Simulation summary

r2SCAN molecular dynamics gives the recoil ejection of OH from the surface of α-cristobalite SiO2(101) with 2.4 OSiMe3 and 2.4 OH per nm² (kick along the outward normal to the group OH as a whole, which has 1 O-Si bond to the surface and whose O lies 4.38 Å below the highest atom, 1.63 nm² cell at 0 K, one trajectory after a recoil of 7.402 eV) a displacement of the most displaced slab atom as the departing OH clears the surface of 0.41 Å.